Calculated properties

We ran r²SCAN on Ag3VS4 [Pmn21, No. 31] and found that its energy separation between the two highest valence bands is 0.44 eV. We ran r²SCAN+rVV10 on C13H18N4S [P-1, No. 2] and found that its energy separation between the two highest valence bands is 0.00 eV. When CsRb2Al3F12 [R-3m, No. 166] is calculated with r²SCAN, the energy separation between the two highest valence bands is 0.00 eV. We ran r²SCAN+rVV10 on NaSr2InCl8 [P2/m, No. 10] and found that its energy separation between the two highest valence bands is 0.04 eV. When Na2GeS3 [P21/c] is calculated with r²SCAN, the energy separation between the two highest valence bands is 0.05 eV. We ran r²SCAN on BaGe(AsO4)2 [C2/m, No. 12] and found that its energy separation between the two highest valence bands is 0.04 eV. We ran r²SCAN on Ba2YHO3 [P4/nmm, No. 129] and found that its energy separation between the two highest valence bands is 0.00 eV. We ran r²SCAN+rVV10 on TiF4 [I4/mmm, No. 139] and found that its energy separation between the two highest valence bands is 0.00 eV. We ran r²SCAN on Lu3TaO7 [Pnma, No. 62] and found that its energy separation between the two highest valence bands is 0.00 eV. We ran r²SCAN+rVV10 on C6H16F2N2O6SU [P-1, No. 2] and found that its energy separation between the two highest valence bands is 0.00 eV. When ZnGa2Po4 [P-42m, No. 111] is calculated with r²SCAN+rVV10, the energy separation between the two highest valence bands is 0.00 eV. We ran r²SCAN on LiAcUO5 [C2/c, No. 15] and found that its energy separation between the two highest valence bands is 0.23 eV. We ran r²SCAN on Ba2PN3 [P-1, No. 2] and found that its energy separation between the two highest valence bands is 0.19 eV. When LiB13C2 [Imma] is calculated with r²SCAN, the energy separation between the two highest valence bands is 0.22 eV. When C11H16Cl3N5Pd [P-1] is calculated with r²SCAN+rVV10, the energy separation between the two highest valence bands is 0.00 eV. We ran r²SCAN on Nb4Co5As5 [I-4, No. 82] and found that its energy separation between the two highest valence bands is 0.00 eV.